We ran r2SCAN+rVV10 on AgCuTe3Zr (C2/m) and found that its density is 6.70 g/cm^3, its decomposition energy ΔE_d (compound minus competing phases) is -7 meV/atom and its energy of cohesion is 4.03 eV per atom.
When LaPd2Ga3 (P6/mmm) is calculated with DFT-PBEsol, the density is 8.66 g/cm^3, the decomposition energy ΔE_d (compound minus competing phases) is 16 meV/atom and the density of states at the Fermi level is 0.40 per eV per atom.
When Ca2Co2I (P63/mmc) is calculated with DFT-r2SCAN, the density is 4.48 g/cm^3, the decomposition energy ΔE_d (compound minus competing phases) is 52 meV/atom, the energy of cohesion is 3.48 eV per atom and the density of states at the Fermi level is 0.30 per eV per atom.
We ran DFT-r2SCAN on As2Se2Te (P21/c) and found that its density is 4.88 g/cm^3, its decomposition energy ΔE_d (compound minus competing phases) is -3 meV/atom and its energy of cohesion is 2.71 eV per atom.
When Ru2ScTa (Fm-3m) is calculated with DFT-r2SCAN, the density is 11.22 g/cm^3, the decomposition energy ΔE_d (compound minus competing phases) is -58 meV/atom, the energy of cohesion is 6.82 eV per atom and the density of states at the Fermi level is 0.10 per eV per atom.
When Cs2Cu3NiF10 (C2/m) is calculated with r2SCAN+U, the density is 4.67 g/cm^3 and the decomposition energy ΔE_d (compound minus competing phases) is 13 meV/atom.
We ran r2SCAN+rVV10 on PbSb2Te4 (R-3m) and found that its density is 6.87 g/cm^3, its decomposition energy ΔE_d (compound minus competing phases) is 7 meV/atom and its energy of cohesion is 2.90 eV per atom.
We ran r2SCAN+rVV10 on HfRbSe3Tl (P21/m) and found that its density is 6.71 g/cm^3, its decomposition energy ΔE_d (compound minus competing phases) is 0 meV/atom and its energy of cohesion is 4.29 eV per atom.
When CoSiV (Pnma) is calculated with DFT-r2SCAN, the density is 6.41 g/cm^3, the decomposition energy ΔE_d (compound minus competing phases) is -32 meV/atom and the energy of cohesion is 5.24 eV per atom.
When La3RhSb (Pnma) is calculated with r2SCAN+rVV10, the density is 7.08 g/cm^3, the decomposition energy ΔE_d (compound minus competing phases) is 0 meV/atom, the energy of cohesion is 5.25 eV per atom and the density of states at the Fermi level is 0.81 per eV per atom.
We ran r2SCAN+rVV10 on La3AgSiSe7 (P63) and found that its density is 5.95 g/cm^3, its decomposition energy ΔE_d (compound minus competing phases) is -45 meV/atom and its energy of cohesion is 4.97 eV per atom.
When rutile-type F2Mn is calculated with DFT-r2SCAN, the density is 3.95 g/cm^3 and the energy of cohesion is 4.55 eV per atom. As measured, it has a density of 3.97 g/cm³ (rutile, X-ray density from lattice constants, X-ray diffraction) and a cohesive energy of 294.8 kcal/mol.
We ran DFT-PBEsol on Ta5Mo4Co (P4/mmm) and found that its density is 14.11 g/cm^3, its decomposition energy ΔE_d (compound minus competing phases) is 41 meV/atom and its density of states at the Fermi level is 0.63 per eV per atom.
We ran DFT-r2SCAN on SmScSi (I4/mmm) and found that its density is 5.20 g/cm^3, its decomposition energy ΔE_d (compound minus competing phases) is -29 meV/atom and its density of states at the Fermi level is 0.52 per eV per atom.
We ran DFT-HSE06 on CeHf7O16 (P1) and found that its density is 9.94 g/cm^3 and its decomposition energy ΔE_d (compound minus competing phases) is 44 meV/atom.
We ran r2SCAN+U on GaO48Sc7Sr16W8 (P-1) and found that its density is 6.49 g/cm^3 and its decomposition energy ΔE_d (compound minus competing phases) is 3 meV/atom.